According to r2SCAN+rVV10, alpha-uranyl hydroxide has a net spin moment of 0.0 μ_B/atom. At the GGA-PBE level, NbSe2I2 [P-1, no. 2] shows a net spin moment of 0.0 μ_B/atom. According to r²SCAN, Ni2KGeP [P21/m, no. 11] has a net spin moment of 0.0 μ_B/atom. According to r2SCAN+rVV10, BiSe [Fm-3m] has a net spin moment of 0.0 μ_B/atom. According to GGA-PBE, MgLiF3 [R3c, no. 161] has a net spin moment of 0.0 μ_B/atom. According to r²SCAN, YPdGe [Imm2] has a net spin moment of 0.0 μ_B/atom. According to r2SCAN+rVV10, CdKSb [P4/nmm, no. 129] has a net spin moment of 0.0 μ_B/atom. According to r²SCAN, PtEu2SbCl [R3m, no. 160] has a net spin moment of 2.8 μ_B/atom.